First-principles data

[r²SCAN] AlN (P63mc) with C on 2.78% of the Al sites (1.3×10²¹ cm⁻³), periodic array of neutral dopants, at the undoped r2SCAN lattice, site symmetry m, no spin-orbit coupling (remark: not checked against measurements): mean energy of the minority-spin C p level in the conduction band (above the valence band edge) = 4.86 eV, bottom of the minority-spin C p level in the conduction band (above the valence band edge) = 4.78 eV, top of the minority-spin C p level in the conduction band (above the valence band edge) = 4.93 eV, filling of the minority-spin C p level in the conduction band = 0.0 %, share on C of the minority-spin C p level in the conduction band = 44 %